DFT results

Formula & Symmetry & Theory & R(450 nm) [%] & R(550 nm) [%] & R(633 nm) [%] & R(650 nm) [%] \\
\hline
Cu2NiLa & #63 & r2SCAN & 48 & 53 & 53 & 54 \\
AlPt2PdZr3Mg2 & #38 & r2SCAN & 51 & 59 & 62 & 62 \\
hexagonal Mn5Si3 & P63/mcm & r2SCAN & 49 & 51 & 54 & 54 \\
Ag3Y2Sr & #123 & r2SCAN & 36 & 35 & 50 & 55 \\
Zn3Ta3C & #227 & r2SCAN & 47 & 48 & 50 & 50 \\
Co2ZnAl & P4/mmm & r2SCAN & 48 & 55 & 55 & 55 \\
V2WAl & P4/mmm & r2SCAN & 55 & 59 & 60 & 60 \\
AlGa6Mg12 & #148 & r2SCAN & 86 & 85 & 85 & 85 \\